aqueous [CrOF4(H2O)], distorted octahedral, singlet
functional: B3LYP-D4/C-PCM with no outer waters
internuclear distance of the Cr–F bond: 1.756 angstrom
Cr–oxo bond length: 1.525 angstrom
length of the Cr–O(aqua) bond: 2.330 angstrom

single germanium solute atom on a substitutional site 2.2 Å below the (111) surface of iridium
functional: rev-vdW-DF2
signed vertical distance of Ge above the clean slab's top atoms: -2.16 angstrom
Ge displacement from the ideal lattice site: 0.03 angstrom
distance from the germanium atom to its nearest iridium neighbor: 2.66 angstrom
Bader charge of the germanium atom: 0.78 e
maximum displacement of the host atoms: 0.02 angstrom

defect complex V_O + 2 H near the heterointerface of an amorphous Al2O3 film on amorphous InGaZn4O7, 5.2 Å from interface 1 on the amorphous Al2O3 side
functional: HISS
remark: one site in one model; a metastable level in HSE06; the same calculation in HSE06 missed its lab check
thermodynamic transition level ε(+1/0) relative to the valence band maximum of amorphous InGaZn4O7: 0.77 eV

Zr(NEtMe)4 adsorbed on hydroxylated anatase TiO2(001), with 4.7 terminal OH per nm², 0.39 intact molecules per nm²
functional: r2SCAN+rVV10
remark: the gap nearly closes, so it's sensitive to the cell and method; the real surface's reconstruction is left out; at best metastable, as a reacted form is lower in r2SCAN+rVV10
deformation energy of the surface: 1.47 eV
adsorbate distortion energy: 1.35 eV
adsorbate-surface interaction energy E_int at the adsorbed geometry: -4.04 eV
dispersion component of the adsorption energy from the nonlocal correlation functional: -1.05 eV

cyclo-C(CH2CH3)CH2CH2CH2CH_ads at the Ni(111) surface
functional: optB88-vdW//rev-vdW-DF2
remark: the same calculation in rev-vdW-DF2 missed its lab check on binding energies
Gibbs adsorption energy within the harmonic approximation at 200 °C and 10 Pa: 0.24 eV
Gibbs adsorption energy within the harmonic approximation at 300 °C and 10 Pa: 0.53 eV
Gibbs adsorption energy within the harmonic approximation at 400 °C and 10 Pa: 0.80 eV

gaseous Ti(SH)2, name: bis(sulfanyl)titanium
functional: ωB97M-V//ωB97X-D3(BJ)
ground state multiplicity M: 3

W(110) surface carrying 28.3 adsorbed hydrogen atoms per nm², with no termination before adsorption, removal of one surface atom as WH(g), 0.85 nm² slab cell
functional: RPBE//r2SCAN+rVV10
remark: not checked against measurements; an upper bound
ΔE_removal at the most favorable site found, with any ligands drawn from the surface: 6.83 eV

baddeleyite-type hafnium oxide, pair made of substitutional fluorine on the oxygen site and hydrogen in an interstitial position, lowest formation energy configuration for each q
functional: r2SCAN
remark: its two charges lie on unlike sites or axes; one charge would lose its carrier to a band; not checked against measurements
(2-/0) defect level above the top of the valence band: 4.72 eV
pressure coefficient of the (0/-2) charge transition level with respect to the valence band edge: 18 meV/GPa
pressure derivative of the (0/-2) level depth below the conduction-band minimum: -13 meV/GPa

wurtzite GaN with Y on 16.7% of the cation sites, (0001) film at -2% biaxial strain, one quasi-random Ga40Y8N48 cell, lowest unconstrained path found for polarization reversal in 48 formula units
functional: HSE06 on r2SCAN+rVV10 geometries
remark: not checked against measurements
ΔE_sw (switching barrier): 88.0 meV per formula unit

elementary step cyclo[C(CH2CH3)(O)CHCHCHCHCH]* → cyclo[C(CH2CH3)(O)CCHCHCHCH]* + H* on the Mo(321) surface
functional: rev-vdW-DF2
remark: this method missed its lab check
intrinsic activation energy of the surface step, from the adsorbed reactant: 0.88 eV

the reaction CN* → C* + N* on Mo/N-terminated β-Mo2N(001)
functional: harmonic transition-state theory on r2SCAN+rVV10//rev-vdW-DF2
remark: the same calculation in rev-vdW-DF2 missed its lab check on barriers; a lower path, on which other bonds change too, may exist
log10 k_fwd (s⁻¹) at 200 °C: -7.9
log10 k_fwd (s⁻¹) at 300 °C: -4.2
log10 k_fwd (s⁻¹) at 400 °C: -1.6
log10 of the reverse rate coefficient in s⁻¹ per surface site at 300 °C, for unit coverages of the reacting species: -12.2

H2O/Si0.5Ge0.5(100)-p(2×2), bare surface, buckled dimers, 0.82 intact molecules per nm²
functional: rev-vdW-DF2//r2SCAN+rVV10
remark: the same calculation in r2SCAN+rVV10 missed its lab check; one random arrangement of the alloy
adsorption energy E_ads (negative = exothermic): -0.69 eV

fluorinated silicate glass (SiOF) containing 7 at.% F (Si36F8O68 cell), reaction Si-F + NH3 → Si-NH2 + HF of one molecule with one Si-F bond, for one representative 1.58 Å bond, attacked Si with Si–F 1.58 Å and Si–O 1.61, 1.61 and 1.61 Å, leaving F bonded to 1 Si
functional: rev-vdW-DF2 on r2SCAN+rVV10 geometries
remark: not checked against measurements; the glass is a bond-switching model
insertion energy of the intact molecule from the gas phase to a site beside the bond in the empty glass: -0.52 eV

amorphous SiO2 with 4.1×10¹⁴ OH/cm², reaction Ru(dmbd)(CO)3 → Ru(dmbd)(CO)2* + CO (Ru(dmbd)(CO)3 = tricarbonyl(2,3-dimethylbutadiene)ruthenium) at a full inhibitor layer of trimethoxy(propyl)silane (bound by Si(nPr)(OMe)3 + H* → SiC5H13O2* + CH4O; 2.8 per nm²), less one molecule per cell,, in-plane cell area 1.45 nm²
functional: ωB97M-V//r2SCAN+rVV10
remark: not checked against measurements; a spectator ligand has slipped on or left its metal; one patch of a glass that a learned potential made; the separated products may be too high; the slab has a lower form
reaction energy between isolated reactants and isolated products: 1.72 eV

the reaction Hdmap* → dmap* + H* on Al/Ni-terminated NiAl(110), Hdmap: 1-dimethylamino-2-propanol, dmap: 1-dimethylamino-2-propoxide
functional: optB88-vdW//rev-vdW-DF2
remark: the same calculation in rev-vdW-DF2 missed its lab check
intrinsic activation energy of the surface step, from the adsorbed reactant: 0.33 eV
energy of the activated complex relative to the reactant in the gas phase: -0.88 eV

amorphous Al2O3 surface with an F coverage of 7.2 nm⁻², reaction Al(NMe2)* + F* + HNMe2(g) → Al(NMe2)2* + HF(g) at a top Al atom (originally bonded to 2 O and 2 F), 1.11 nm² slab cell
functional: ωB97M-V//r2SCAN+rVV10
remark: not checked against measurements; a state may be metastable; one patch of a glass that a learned potential made; the surface is metastable, as it has a lower form
energy of reaction for ligand uptake: 1.20 eV

the gas-phase dissociative electron attachment e⁻ + InCl2(NEt2) → InCl(NEt2)⁻ + Cl
functional: PBE0-D3(BJ)//ωB97X-D3(BJ)
remark: not checked against measurements
thermochemical reaction threshold ΔE(0 K): 1.24 eV

monoclinic (P21/c) HfO2 with Al on 6.25% of the cation sites, Ce on 3.12% of the cation sites and compensating vacancies on 1.56% of the O sites, stress-free, one quasi-random Hf29Al2CeO63 cell
functional: HSE06
remark: not checked against measurements
short lattice constant of the pseudocubic cell: 5.126 angstrom
b_pc (a_pc ≤ b_pc ≤ c_pc): 5.155 angstrom
longest pseudocubic lattice constant: 5.288 angstrom

the gas-phase reaction CHF3 → CF2 + HF
functional: RPBE//PBE0-D3(BJ)
remark: the same calculation in ωB97M-V missed its lab check on main-group barriers
single-step activation enthalpy at 298 K: 249.3 kJ mol⁻¹

gaseous SiF2(SH), name: difluoro(sulfanyl)silicon
functional: ωB97X-D3(BJ)
q_Hirshfeld(Si): 0.41 e
net charge on each F atom from Hirshfeld population analysis: -0.19 e
Hirshfeld partial charge of the hydrosulfido ligand: -0.02 e
Hirshfeld N_α − N_β for the Si atom: 0.70
spin population (Hirshfeld) of each fluorine atom: 0.06
Hirshfeld spin population on the sulfanyl ligand: 0.18

polar orthorhombic (Pca21) Hf0.5Zr0.5O2 with Y on 6.25% of the cation sites, Gd on 6.25% of the cation sites and compensating vacancies on 3.12% of the O sites, stress-free, one quasi-random Hf14Zr14Y2Gd2O62 cell
functional: PBEsol
remark: not checked against measurements
lattice parameter a: 5.254 angstrom
unit-cell parameter b: 5.076 angstrom
lattice parameter c: 5.123 angstrom

ZnInGaO4 (R3m), La on In's site, ordered model, neutral, 1e20 defects/cm³, 300 K, relaxation-time approximation
functional: HSE06 (partly with r2SCAN force constants) + T-matrix and Boltzmann transport
remark: the same calculation in r2SCAN missed its lab check; the real, disordered material conducts heat much less well
phonon frequency at 50% cumulative lattice thermal conductivity: 1.7 THz
phonon mean free path at 50% cumulative thermal conductivity: 190 nm

Co(CO)3(NO)/Co(0001)
functional: rev-vdW-DF2
remark: this method missed its lab check; a ligand is bound by another atom than usual; some starts fell apart, so it may be short-lived
E_ads (negative if bound): -2.89 eV
formation energy relative to Co(s), CH4(g), H2O(g), NH3(g) and H2(g): 5.71 eV

gas-phase reaction PH2(NMe2) → PH2 + NMe2
functional: a collision-limit estimate on PBE0-D3(BJ)
remark: not checked against measurements
log10 of an upper bound on the high-pressure rate constant in s⁻¹ at 200 °C: -10.4
log10 of an upper bound on the high-pressure rate constant in s⁻¹ at 300 °C: -5.4
log10 of an upper bound on the high-pressure rate constant in s⁻¹ at 400 °C: -1.9

bare Ru(0001) surface, band of the antisymmetric C-H stretch of CH3 bonded to N (the lower in wavenumber of 2 such; 4 modes per cell) at the reacting site after the step Hf(NMe2)4 → Hf(NMe2)3* + NMe2*, 1.0 nm² per periodic cell
functional: rev-vdW-DF2
remark: not checked against measurements; the product may have lower forms
infrared intensity I_⊥ (per cell, field perpendicular to the surface plane): 20 km/mol

Pd5Al3 (Pbam), r2SCAN structure, axes c < a < b
functional: HSE06
ρ₀λ product along a (constant mean free path approximation): 19.5 ×10⁻¹⁶ Ω m²
product of bulk resistivity and electron mean free path for current along b, with constant mean free path: 18.5 ×10⁻¹⁶ Ω m²
ρ₀λ product along c (constant mean free path approximation): 15.6 ×10⁻¹⁶ Ω m²
ρ·λ (constant-MFP model, with ρ taken as 3/Tr σ): 17.7 ×10⁻¹⁶ Ω m²

In-Ga-Zn oxide (amorphous, 1:3:2 metal atomic ratio), O atom (bonded to 2 Ga and 2 Zn at 1.94 to 2.10 Å), non-defective cell, melt-quench realization 3
functional: HSE06 on r2SCAN geometries
remark: such values missed their lab check; a learned potential made the glass
C_Q(¹⁷O): 3.14 MHz

polar orthorhombic (Pca21) Hf0.5Zr0.5O2 with Nd on 12.5% of the cation sites and compensating vacancies on 3.12% of the O sites, stress-free, one quasi-random Hf14Zr14Nd4O62 cell, single domain, axis 1 the long one and 3 along the polarization as counted from fluorite
functional: PBEsol
remark: not checked against measurements
piezoelectric tensor component e33: -0.90 C m⁻²
piezoelectric tensor component e31: -0.24 C m⁻²
piezoelectric tensor component e32: -1.08 C m⁻²
piezoelectric tensor component e15: 0.19 C m⁻²
piezoelectric tensor component e24: 0.76 C m⁻²

orthorhombic zirconium disilicide (ZrSi2) (Cmcm, no. 63), silicon self-interstitial
functional: r2SCAN
remark: not checked against measurements
migration volume along a: 3.5 Å3
harmonic transition state theory (hTST) attempt frequency for jumps along a: 2.6 THz
absolute value of the saddle-point imaginary phonon frequency for diffusion along a: 4.2 THz

IrH(PF3)4(ads) on IrAl(110) with Al/Ir termination
functional: r2SCAN+rVV10//rev-vdW-DF2
remark: the same calculation in rev-vdW-DF2 missed its lab check on binding energies
Gibbs adsorption energy within the harmonic approximation at 200 °C and 10 Pa: 0.68 eV
Gibbs adsorption energy within the harmonic approximation at 300 °C and 10 Pa: 0.96 eV
Gibbs adsorption energy within the harmonic approximation at 400 °C and 10 Pa: 1.24 eV

gas-phase dissociative ionization e⁻ + SiMe3Cl → SiMe2Cl + CH3⁺ + 2 e⁻
functional: B2GP-PLYP-D3(BJ)//ωB97X-D3(BJ)
remark: not checked against measurements
thermochemical reaction threshold ΔE(0 K): 13.64 eV

clean TiN(100) versus amorphous SiO2 with a surface OH density of 4.1 per nm², initial uptake of HfCl4 after the inhibitor butanal (100 Pa; a layer with a one-molecule gap in each cell wherever it stays), under 10 Pa of precursor
functional: transition-state theory on r2SCAN+rVV10 (no better than guessing on published processes)
remark: this method missed its lab check on sticking probabilities; first steps on ideal surfaces, not a film's selectivity; one patch of a glass that a learned potential made; the limits are for a further step that takes 1 s or no time; the slab has a lower form; this approach missed its lab check on selectivity; uptake on TiN(100) is rough
lower-bound log₁₀ uptake-rate ratio, TiN(100)/SiO2, at 350 °C: -2.3
upper estimate of the log10 relative uptake rate, TiN (100) versus SiO2, at 350 °C: -0.4